Compound  Symmetry  Method  Remark  Total magnetic moment per atom [μB per atom]  experimental value
Fe2GaB2  I4_1/amd, tetragonal  r²SCAN  -  0.60  -
Hf8C2N3  C2/m  r²SCAN  -  0.00  -
Ba3Cu2O5  Pmmn  r²SCAN  -  0.00  -
GaNbO3  P2_1/c, monoclinic  r²SCAN  -  0.00  -
MgCN2  Pnnm, orthorhombic  r2SCAN+rVV10  -  0.00  -
cubic AlP  -  GGA-PBEsol  -  0.00  -
W3GeSi5  P-4m2, tetragonal  r²SCAN  -  0.00  -
ZrTa2O6  Pbcn, orthorhombic  HSE  -  0.00  -
NiFe2O4  Imma, orthorhombic  r²SCAN  -  0.29  NiFe2O4 (inverse spinel, Fd-3m): saturation moment per atom = 0.329 μB (extrapolated to 0 K)
Mn2SiO5  P-1  r2SCAN+U  -  0.00  -
Mn3Fe3Si2P  P-62m, hexagonal  r²SCAN  -  1.55  -
Mg3BeO4  P1, triclinic  HSE  -  0.00  -
CuScCr4S8  F-43m, cubic  r²SCAN  -  0.86  -
LuScCl4  P-3m1, trigonal  r2SCAN+rVV10  the magnetic order is undecided  0.00  -
VMnH4  I4_1/amd, tetragonal  r²SCAN  -  0.00  -
C40 CrSi2  P6222  r²SCAN  -  0.00  -
Sr2OTe  Cmcm, orthorhombic  r²SCAN  -  0.00  -
K2O  P42/mnm  r²SCAN  -  0.00  -
Zn2GeO3  P2_1/c, monoclinic  r²SCAN  -  0.00  -
Ga8C  C2/m, monoclinic  r²SCAN  -  0.00  -
VMn7C2  P4/mmm  r²SCAN  -  0.89  -
Sr3ScInSb4  Cm, monoclinic  r²SCAN  -  0.00  -
AlOBr  Pca2_1, orthorhombic  rev-vdW-DF2  -  0.00  -
ZrTi3CrMn3Fe4  Pm  r²SCAN  -  0.88  -